First-principles data

| formula | space group | system | method | density of states within about 0.4 eV of the Fermi energy [states/eV per atom] |
|---|---|---|---|---|
| cadmium germanium nitride | P3m1, #156 | Al replacing Ge, +1% biaxial strain in the (0001) plane (indexed on the ordered cell), 25% Al doping | RPBE | 0.233 |
| As1 Sb1 Sr1 Zn2 | P3m1, #156 | - | revPBE | 0.048 |